Simulation summary

According to rev-vdW-DF2, the surface reaction AlH(CH3)2(ads) → AlH(CH3)(ads) + CH3(ads) on Al/Sc-terminated Al3Sc(111) with preadsorbed Sc at a coverage of 10.3 nm⁻² (A = 1.16 nm²) (remark: this method puts whole depositions too far uphill; the program warned about an electronic state; it may split as it lands; an adsorbed state may be short-lived) has a surface reaction energy ΔE, each adsorbate in its own cell of -0.22 eV.
At the RPBE//r²SCAN+rVV10 level, the reaction WCl4* → WCl3* + Cl* (further dissociation; following WCl5 → WCl4* + Cl*; the grafted W is bonded to three Pt of the surface) on clean platinum (111) surface (surface supercell of 1.07 nm²) (remark: not checked against measurements; its electronic state is in doubt) shows a ΔE_rxn of -0.01 eV.
At the r²SCAN+rVV10//rev-vdW-DF2 level, Al(CH3)I2(ads) → Al(CH3)I(ads) + I(ads) on Al/Cu-terminated η2-CuAl(001) in the b < c < a axis setting (remark: this method puts whole depositions too far uphill) shows a surface reaction energy ΔE, each adsorbate in its own cell of 0.25 eV.
At the r²SCAN+rVV10//rev-vdW-DF2 level, H2O2* → OOH* + H* on Rh(111) already carrying 9.9 × 10¹⁴ CO/cm² (A = 1.01 nm²) (remark: not checked against measurements; an adsorbed state may be short-lived; the slab's lower magnetic state isn't used) shows a surface reaction energy ΔE, each adsorbate in its own cell of 0.32 eV.
According to rev-vdW-DF2, the reaction TaI2* → TaI* + I* on Al-terminated Al3Ta(110) precovered with 9.3 C per nm² (1.4 nm² cell) (remark: this method puts whole depositions too far uphill; the surface itself rearranges; the layer rearranges into a lower form than its reference; a pose with a barely broken bond is lower; an adsorbed state may be short-lived; the layer has a lower arrangement that the search missed; the search may have missed a lower arrangement of the layer; may include a further rebuilding of the surface) has a surface reaction energy ΔE, each adsorbate in its own cell of -0.60 eV.
According to RPBE//rev-vdW-DF2, the reaction Al(C2H5)* → Al* + C2H5* on Al-terminated NiAl(100) (remark: this method puts whole depositions too far uphill) has a surface reaction energy ΔE, each adsorbate in its own cell of 0.02 eV.
At the optB88-vdW//rev-vdW-DF2 level, the surface reaction Me-amd(ads) + CH3OH(ads) → HMe-amd(ads) + CH3O(ads) on Co(0001) (HMe-amd: N,N'-dimethylacetamidine, Me-amd: N,N'-dimethylacetamidinate) (remark: not checked against measurements) shows a surface reaction energy ΔE, each adsorbate in its own cell of -0.35 eV.
According to rev-vdW-DF2//r²SCAN+rVV10, the ligand transfer F* + SOCl2 → Cl* + SOFCl, which hands Cl to a top Al atom (originally bonded to 5 F) on α-AlF3(01-12) at its fivefold-coordinated site (cell area 1.92 nm²) (remark: not checked against measurements; the ligand ends on another atom) has an overall reaction energy, separated reactants to separated products of 0.36 eV and an energy to desorb the gaseous product of 0.29 eV.
At the rev-vdW-DF2 level, the surface reaction Ta(CH3OH)(CH3O)(NH2)* → Ta(CH3O)(NH2)* + CH3OH* on the N termination of ε-phase TaN(10-11) (remark: this method puts whole depositions too far uphill) shows a surface reaction energy ΔE, each adsorbate in its own cell of -0.38 eV.
At the HSE06-D3(BJ)//r²SCAN+rVV10 level, the reaction I* + H* → HI(g) (recombinative desorption) at an adatom and the nearest rest atom (Ge-I and Ge-H) on otherwise adsorbate-free Si(111)-2×2 with adatoms (surface supercell of 1.54 nm²) (remark: not checked against measurements) shows a reaction energy with products at infinite separation of 2.08 eV.
According to rev-vdW-DF2 on r²SCAN+rVV10 geometries, the reaction Si-OH + H2S → Si-SH + H2O of one molecule with one Si-OH bond in amorphous SiO2 with one OH group per six Si atoms (Si36O75H6 model) (lowest identified by screening such bonds) (remark: the same calculation in r2SCAN+rVV10 missed its lab check on reaction energies; the glass is a bond-switching model) has an energy of reaction (referenced to the free gas and pristine glass, with the byproduct desorbed to the gas phase, negative when favorable) of 0.45 eV.
According to RPBE//rev-vdW-DF2, the reaction CH3CH2CH2* → CH3CH2CH* + H* on Si-terminated Mo5Si3(110) (remark: not checked against measurements) has a surface reaction energy ΔE, each adsorbate in its own cell of -0.22 eV.